Calculated properties

Calculations on SnPdRhHf (F-43m, no. 216) (on the lattice of HfRhNiSn) with HSE06 yield a N(E) within ~0.2 eV of E_F of 0.427 states/eV per atom and a mean Fermi speed of 5.261 10⁵ m/s. With LDA, we obtain for ZnMgSe2 (R-3m, no. 166) (-3.6% biaxial strain in the (10-10) plane, other dimensions held) a calculated band-gap energy of 0.34 eV.